When GeBi$_6$Te$_{10}$ (R$\bar{3}$m) (-2.4% (0001) biaxial strain) is calculated with r2SCAN+D3(BJ), the elastic strain energy is 9.103 meV per atom and the mean in-plane normal stress in the tension-positive convention is -1.821 GPa.

We ran r²SCAN on intermetallic MnNi$_6$Zn (P$\bar{6}$m2) (-2.4% axial strain in the [1$\bar{1}$00] direction) (remark: doubtful) and found that its elastic strain energy is 4.545 meV per atom.

We ran r²SCAN on palmierite-type strontium orthovanadate (-1% (10$\bar{1}$0) biaxial strain) and found that its elastic strain energy is 1.850 meV per atom and its mean in-plane normal stress in the tension-positive convention is -1.922 GPa.

When IrNi5 (C2/m) (-0.8% uniaxial strain along [001]) is calculated with PET-OMat-S (machine-learned potential), the elastic strain energy is 0.651 meV per atom and the uniaxial stress σ (positive in tension) is -2.263 GPa.

We ran r2SCAN+D3(BJ) on wurtzite indium antimonide (under +2.25% shear between [11$\bar{2}$0] and [0001]) and found that its elastic strain energy is 0.967 meV per atom and its shear stress σ$_s$ is 0.400 GPa.

When Te$_2$O$_2$SeS (Pm) (+1% (001) biaxial strain) is calculated with SevenNet-l3i5+D3(BJ) (machine-learned potential) (remark: doubtful: it relaxed to a cell whose proportions differ from the given one's by over 8%), the elastic strain energy is 0.661 meV per atom and the mean in-plane normal stress in the tension-positive convention is 0.587 GPa.

When Cu$_2$CrGeSe$_4$ (I$\bar{4}$2m) (+1.5% (001) biaxial strain) is calculated with CHGNet 0.3.0 (machine-learned potential), the elastic strain energy is 1.091 meV per atom and the mean in-plane normal stress in the tension-positive convention is 0.501 GPa.

We ran PET-OMat-S (machine-learned potential) on Ti$_4$InN$_2$S (P$\bar{6}$m2) (-1.2% (11$\bar{2}$0) biaxial strain) and found that its elastic strain energy is 3.799 meV per atom and its mean in-plane normal stress in the tension-positive convention is -3.899 GPa.

When Ca2AsI (P3m1) (+3.38% shear strain between [0001] and [1-100]) is calculated with DFT-LDA, the elastic strain energy is -1.274 meV per atom and the shear stress σ$_s$ is -0.353 GPa.

We ran HSE on Sr2AgAuBi2 (P-4m2) (-2% uniaxial strain along [100]) and found that its elastic strain energy is 1.887 meV per atom and its uniaxial stress σ (positive in tension) is -1.016 GPa.

When niobium diarsenide (C2/m) (-1.2% (001) biaxial strain) is calculated with HSE, the elastic strain energy is 5.427 meV per atom and the mean in-plane normal stress in the tension-positive convention is -3.980 GPa.

When intermetallic TaMoFe$_4$ (P$\bar{3}$m1) (+1.2% (0001) biaxial strain) is calculated with MACE-MPA-0 (machine-learned potential), the elastic strain energy is 3.246 meV per atom and the mean in-plane normal stress in the tension-positive convention is 3.345 GPa.

We ran r²SCAN on Na2ScTiO4 (P2/m) (+1.6% biaxial strain in the (001) plane) (remark: doubtful) and found that its elastic strain energy is 5.071 meV per atom.

When H$_3$GaNF$_3$ (Aem2) (+0.75% (010) biaxial strain) is calculated with PET-OMat-S+D3(BJ) (machine-learned potential), the elastic strain energy is 0.262 meV per atom and the mean in-plane normal stress in the tension-positive convention is 0.592 GPa.

We ran SevenNet-l3i5 (machine-learned potential) on A15 Cr3Rh (Pm-3n) (+1% biaxial strain in the (001) plane) and found that its elastic strain energy is 3.172 meV per atom and its mean in-plane normal stress in the tension-positive convention is 3.891 GPa.

We ran PET-OMat-S (machine-learned potential) on the cesium yttrium thallium telluride CsY$_2$TlTe$_4$ (P$\bar{6}$m2) (-1.2% (0001) biaxial strain) and found that its elastic strain energy is 1.859 meV per atom and its mean in-plane normal stress in the tension-positive convention is -0.669 GPa.

When the tin sulfide Sn$_3$S (Pmm2) (+2% (001) biaxial strain) is calculated with PET-OMAD-S (machine-learned potential), the elastic strain energy is 5.993 meV per atom and the mean in-plane normal stress in the tension-positive convention is 1.836 GPa.

When C$_8$H$_6$S$_2$ (P2$_1$/c) (-0.75% axial strain in the [001] direction) is calculated with PET-OMat-S+D3(BJ) (machine-learned potential), the elastic strain energy is -0.021 meV per atom and the uniaxial stress σ (positive in tension) is 0.018 GPa.

When C$_2$H$_4$S$_2$ (Pna2$_1$) (under +0.75% shear between [010] and [100]) is calculated with r2SCAN+D3(BJ) (remark: doubtful: the cell may not be fully relaxed), the elastic strain energy is 0.002 meV per atom.

We ran PET-OMat-S+D3(BJ) (machine-learned potential) on the potassium lithium hafnium sulfide K$_2$Li$_2$HfS$_4$ (C2/m) (under +1.12% shear between [010] and [001]) and found that its elastic strain energy is 0.136 meV per atom and its shear stress σ$_s$ is 0.189 GPa.

We ran r2SCAN+D3(BJ) on Sn3Zr2SSe9 (P3m1) (-1.5% uniaxial strain along [11-20]) and found that its elastic strain energy is 2.062 meV per atom and its uniaxial stress σ (positive in tension) is -1.708 GPa.

When intermetallic Pt$_7$Ni$_4$ (P$\bar{1}$) (+1% (010) biaxial strain) is calculated with PET-OMat-S (machine-learned potential), the elastic strain energy is 2.491 meV per atom and the mean in-plane normal stress in the tension-positive convention is 2.849 GPa.

We ran MACE-MPA-0 (machine-learned potential) on H-type La2Si2O7 (P-1) (+1.6% uniaxial strain along [010], other dimensions held) and found that its elastic strain energy is 1.751 meV per atom and its uniaxial stress σ (positive in tension) is 2.510 GPa.

When BaAg$_2$SnSe$_3$Te (P1) (-1% (001) biaxial strain) is calculated with GGA-PBEsol, the elastic strain energy is 0.868 meV per atom and the mean in-plane normal stress in the tension-positive convention is -0.457 GPa.